| Formula | Space group | Case | Theory | Remark | Result |
|---|---|---|---|---|---|
| transfer of H from adsorbed Mo(N(CH₃)₂)4 to the surface, giving Mo(CH₃NCH₂)(N(CH₃)₂)3* and H*, on Mo(110) carrying 9.1 CO per nm² | - | 1.75 nm² cell | RPBE//rev-vdW-DF2 | it binds differently on the clean surface | transition-state destabilisation relative to the clean surface, both energies referenced to the gas (positive = less stable) 0.70 eV |
| zinc-blende ZnS | - | Ge on the Zn site, net spin 1 μB at charge +1 and 0 μB at charge 0 | HSE06 | - | trap level E_t − E_v (+/0) 1.69 eV; trap depth E_c − E_t (+/0) 1.69 eV |
| β-silicon nitride | P6₃/m, #176 | vacancy-O pair (V_N–O_N), on the N site with 3 Si neighbours at a mean 1.73 Å and the N site with 3 Si neighbours at a mean 1.74 Å, net spin 0 μB at charge +2 and 1 μB at charge +1, in a metastable form at charge +1 | DD-r2SCAN | one charge is never the lowest (negative U); the pair isn't bound at some charges; such values missed their lab check | reorganisation energy λ for q = +2, starting at the q = +1 equilibrium geometry 0.97 eV; Huang–Rhys factor for lattice relaxation after the charge-state change +1 → +2, evaluated in charge state +2 19; effective phonon energy ħΩ in charge state +2, along the +2/+1 configuration coordinate 44 meV; reorganisation energy λ for q = +1, starting at the q = +2 equilibrium geometry 0.96 eV; Huang–Rhys factor for lattice relaxation after the charge-state change +2 → +1, evaluated in charge state +1 19; effective phonon energy ħΩ in charge state +1, along the +2/+1 configuration coordinate 42 meV |
| gas-phase ion-pair formation e⁻ + Pt(CO)2(py) → Pt(CO)(py)⁻ + CO⁺ + e⁻ | - | py: pyridine | ωB97M-V//ωB97X-D3(BJ) | not checked against measurements | thermochemical threshold at 0 K 14.06 eV |
| α-quartz silica | P3₂21, #154 | H-vacancy pair (Hᵢ–V_Si), net spin 1 μB at charge -2 and 0 μB at charge -3, in a metastable form at charge -3 | HSE06 | one charge is never the lowest (negative U); an unsure charge correction; one vibration describes it poorly; such values missed their lab check | Huang–Rhys factor for lattice relaxation after the charge-state change -3 → -2, evaluated in charge state -2 27; effective phonon energy ħΩ in charge state -2, along the -2/-3 configuration coordinate 42 meV; Huang–Rhys factor for lattice relaxation after the charge-state change -2 → -3, evaluated in charge state -3 100; effective phonon energy ħΩ in charge state -3, along the -2/-3 configuration coordinate 22 meV |
| reactant complex of the gas-phase oxidative addition Cu(acac) + CH3OH → CuH(CH3O)(acac) | - | singlet; acac: acetylacetonate | ωB97X-D3(BJ) | - | relative entropy at 298 K and 1 bar (vs. separated reactants) -141.5 J/(mol K); overall charge on the first reactant's atoms by Hirshfeld (stockholder) partitioning -0.14 e |
| an extra Cd atom in amorphous Si3N4 | - | charge 0, mean over cells' lowest sites | HSE06 on r2SCAN geometries | not checked against measurements; a learned potential made the glass; the guest binds to a flaw of the glass in some cells | incorporation energy relative to an isolated Cd atom 0.39 eV |
| amorphous In-Ga-Zn oxide (In:Ga:Zn = 2:3:1) | - | O atom (bonded to 3 Ga; 2.81 Å from the defect) at interstitial H (charge -1; as a hydroxyl; nearest metals Zn at 2.4 Å, Zn at 2.5 Å, In at 2.6 Å, Ga at 2.9 Å and Ga at 3.3 Å) | r2SCAN | such values missed their lab check; a learned potential made the glass; metals trap two of the electrons, and in HSE06 such forms are almost never as stable as charge +1; includes a lasting rearrangement of the glass | ¹⁷O quadrupole coupling constant (C_Q) 5.16 MHz; EFG asymmetry parameter η 0.38 |
| a Ge vacancy near the interface of SiO2 on Si0.5Ge0.5(001) strained to Si | - | 4.9 Å into the Si0.5Ge0.5 from interface 1, at a site bonded to 2 Ge + 2 Si | HSE06 | one site in one model | net spin moment, q = 0 0.00 Bohr magnetons; shortest Si–Ge separation across the vacancy, charge state 0 2.97 Å |
| wurtzite-type GaN with lutetium substituted on 33.3% of the cation sites | - | (0001) film at -1% biaxial strain, one quasi-random Ga32Lu16N48 cell, uniform polarization reversal through the layered hexagonal structure | LDA | not checked against measurements | ferroelectric switching barrier 394.3 meV per formula unit; ΔE(reversed − initial), same dopant site occupancy 1.7 meV per formula unit; half of the polarisation reversal 2P_s along the c-axis 119.1 μC cm⁻² |
| (0001)-oriented wurtzite-phase ZnO, surface-hydroxylated to 5.6 bridging OH groups/nm² | - | surface Zn atom (bonded to 3 O, and to N of the adsorbate; 1.2 Å below the adsorbate-free surface's top heavy atom; one of 2 alike) beside the adsorbed product of the step O-H* + Hf(NMe2)4 → O-Hf(NMe2)3* + HNMe2, coverage 0.92 per nm² | PBEsol ΔSCF on r2SCAN+rVV10 geometries | its lab check passed, but had no case like this; the slab has an unscreened polarization field; the slab's own field lowers the top's lines by roughly 0.2 eV against the substrate's; its calibration, in a metal, may not carry over; the product may have lower forms | Zn 2p3/2 binding energy (referenced to the vacuum level of the adsorbate-free surface, calibrated to one measured line) 1024.12 eV |
| bare RuAl(110) | - | C atom (bonded to H, C and 2 Co, and to Al of the surface) of intact adsorbed dicobalt hexacarbonyl tert-butylacetylene, coverage 1.00 per nm² | r2SCAN ΔSCF on r2SCAN+rVV10 geometries | its lab check passed, but had no case like this; partly dissociated, with a bond stretched by over 18%; at best metastable, as a reacted form is lower | C 1s BE (vs. E_F, one-point calibration to experiment) 283.90 eV |